ZrIr2Zn (Fm-3m), neutral Ir vacancy, 32-atom cell
functional: r2SCAN+SOC
density of states within about 0.4 eV of the Fermi level: 0.255 states/eV per atom

ZrVMo2N4 (P2/m)
functional: DFT (PBEsol)
calculated band gap: 0.00 eV

MgPdGa (#107), neutral magnesium-site vacancy, 27 atoms per supercell
functional: DFT (PBEsol)
density of states within about 0.4 eV of the Fermi level: 0.325 states/eV per atom

NiV2S4 (#12)
functional: r2SCAN meta-GGA
energy of formation: -0.96 eV per atom

AuIn8 (I4/mmm), (100) surface, 19.6 Å film
functional: DFT (PBEsol)
density of states within about 0.2 eV of the Fermi level: 0.397 states/eV per atom

LaPtPdIn(11-20) surface (#160), film 6.9 angstroms in thickness
functional: DFT (PBEsol)
density of states within about 0.2 eV of the Fermi level: 0.664 states/eV per atom

fcc Ir (Fm-3m)
functional: TPSS
density of states within about 0.4 eV of the Fermi level: 0.925 states/eV per atom

Sr8Ca(001) surface (#139), film 5.9 angstroms in thickness
functional: r2SCAN meta-GGA
surface energy: 0.37 J/m²

Cs2Mn3Te4 (Ibam)
functional: PBE0
remark: not the ground state
calculated widest gap near the Fermi level: 2.722 eV
calculated gap between filled and empty levels: 2.722 eV
largest spin moment on one atom: 4.665 μB

CaScHf2N4(110) surface (#74), film 11.4 angstroms in thickness
functional: HSE06 hybrid DFT
density of states within about 0.2 eV of the Fermi level: 0.102 states/eV per atom

AgAl(100) surface (#123), film 7.1 angstroms in thickness
functional: r2SCAN+SOC
work function: 3.85 eV

MnFe2Ni (#99), substitutional aluminum impurity at the nickel site, on 1 of 9 sublattice sites
functional: BEEF-vdW
remark: doubtful: the cells may be in different spin or electronic states, so their differences needn't come from the stated change
density of states within about 0.4 eV of the Fermi level: 1.138 states/eV per atom
spin polarisation near the Fermi level: -7.65 %
net spin moment of the cell: 23.84 μB
largest spin moment on one atom: 2.390 μB

Nb4Mo(100) surface (#87), film 10.9 angstroms in thickness
functional: TASK
density of states within about 0.2 eV of the Fermi level: 0.962 states/eV per atom

Sr3BeN2O (#123)
functional: r2SCAN+rVV10
mean electron mass: 0.32 electron masses

Pb4SnSe2STe2 (#38)
functional: DFT (PBEsol)
remark: doubtful: the cell and its end members may not have kept one structure
energy of mixing from Pb4SnSe3Te2 and Pb4SnS3Te2 in the I4mm structure: 3.874 meV/atom

Hf2Ti3Rh (R-3m), neutral Ti vacancy, 24-atom cell, from the pure elements
functional: HSE06 hybrid DFT
remark: doubtful: it includes the strain energy of another functional's geometry
defect formation energy: 2.24 eV

Fe2Pd3Ni, (100) thin film, approximately 12 Å in thickness, {112}-oriented in the parent tetragonal frame, manganese in place of the outermost iron
functional: HSE06 hybrid DFT
density of states within about 0.2 eV of the Fermi level: 0.263 states/eV per atom
spin polarisation near the Fermi level: -30.17 %
largest spin moment on one atom: 4.440 μB

SrAu3Ag2 (#191), neutral silver-on-gold antisite defect, 36 atoms per supercell
functional: SOGGA
density of states within about 0.4 eV of the Fermi level: 0.383 states/eV per atom

Ti2Co3Ge (P63/mmc), As substituting for Ge, 1 in 6
functional: HSE06 hybrid DFT
remark: doubtful: it includes the strain energy of another functional's geometry
substitution energy: -0.60 eV

SnTe2 (#164)
functional: DFT-LDA
density of states within about 0.2 eV of the Fermi level: 0.549 states/eV per atom
mean Fermi velocity: 9.313 10⁵ m/s

CoNi2Ga6(10-10) surface (#164), film 13.8 angstroms in thickness
functional: GAM
work function: 4.20 eV

CaPS3, atomically thin sheet
functional: HSE06 hybrid DFT
ionization potential: 7.61 eV

Pt5Al (#123), neutral aluminum-site vacancy, 54 atoms per supercell
functional: mBEEF
density of states within about 0.4 eV of the Fermi level: 1.000 states/eV per atom

ScAuGa (#194), neutral gallium-site vacancy, 36 atoms per supercell
functional: DFT (PBEsol)
density of states within about 0.4 eV of the Fermi level: 0.607 states/eV per atom

CdO (#225)
functional: HSE06 hybrid DFT
calculated smallest direct gap: 2.150 eV
expt.: smallest direct gap 2.3 eV (rock salt)

TaPt8(001) surface (#139), film 5.9 angstroms in thickness
functional: HISS
work function: 5.38 eV

Co2AlGe2, (0001) thin film, thickness t ≈ 9 Å (ordered-cell indices)
functional: HSE06 hybrid DFT
density of states within about 0.2 eV of the Fermi level: 0.195 states/eV per atom

C15 Laves phase TaV2, substitutional sodium impurity at the tantalum site, on 1 of 8 sublattice sites
functional: N12
substitution energy: 4.87 eV

Nb2VMo (#225), neutral niobium-on-molybdenum antisite defect, 32-atom supercell, referenced to the pure elements
functional: r2SCAN+rVV10
remark: doubtful: it includes the strain energy of another functional's geometry
defect formation energy: 0.40 eV

TiSnS3Se (#6), atomically thin sheet, 2L
functional: HSE06+D3
calculated band gap: 1.09 eV

CaBiBS4 (#12)
functional: r2SCAN+D3(BJ)
energy of formation: -1.07 eV per atom

α-FeMoO4 (#12)
functional: r2SCAN meta-GGA
density of states within about 0.4 eV of the Fermi level: 0.299 states/eV per atom
spin polarisation near the Fermi level: -99.67 %
largest spin moment on one atom: 3.652 μB